Computed values

Task: estimate the r2SCAN with semicore states result for a Zn atom (bonded to 4 O at 1.92 to 2.14 Å) in low-density amorphous InGaZnO4 (4.75 g/cm³) (no defects, quench #5) (remark: such values missed their lab check; a learned potential made the glass).
Answer: QCC C_Q for Zn-67 23.8 MHz